[r2SCAN] monoclinic TaNbN (space group Cm): formation enthalpy = -1.07 eV atom⁻¹
[PBEsol] NaAgAl2S4 (space group C2/m), at 1 GPa (remark: doubtful): m_h* (harmonic average over directions) = 0.640 mₑ
[rev-vdW-DF2] tetragonal CuMnSb (space group I-4m2): net magnetization = 0.00 Bohr magnetons per atom
[PBEsol] SrBiO3 (space group P21/c), +4.5% biaxial strain in the (001) plane, other dimensions held: E(ε) − E(0) = 48.49 meV atom⁻¹, average in-plane stress (tensile positive) = 10.41 GPa
[PBE] orthorhombic NbVMn (space group Imma): formation enthalpy = -0.18 eV atom⁻¹
[LAK] monoclinic Mg5AgAuZn5 (space group Pm) (remark: doubtful: the average over energy may be far from the value at the Fermi level itself, and can even change the other way): D(E) averaged from about 0.4 eV below to about 0.4 eV above E_F = 0.288 states/eV per atom
[PBEsol] trigonal Mg4SnSiO8 (space group P3m1), uniaxial strain ∥ [0001]: +1.5%, transverse dimensions constant: m_h* (harmonic average over directions) = 3.491 mₑ, E(ε) − E(0) = 2.151 meV atom⁻¹, tension-positive uniaxial stress = 4.457 GPa
[PBEsol] ZrFe6Ge6 (space group P6/mmm), no spin (remark: doubtful: it includes the strain energy of another functional's geometry): ΔE relative to the FM-initialized calculation = 116.1 meV per Fe atom